## MgTiSe3 [R-3]
PBE results
lowest optical phonon frequency at Γ (imaginary shown as negative): 52.49 1/cm

## wurtzite GaN [P63mc], -0.8% biaxial strain in the (11-20) plane
PBEsol results
lowest optical phonon frequency at Γ (imaginary shown as negative): 134.9 1/cm
direction-averaged optical dielectric constant: 5.790
orientationally averaged refractive index in the long-wavelength limit: 2.406
experiment: unstrained GaN (P63mc): electronic permittivity = 5.3; unstrained GaN (hexagonal, P63mc): refractive index = 2.33 (at 1240 nm, at 1 eV)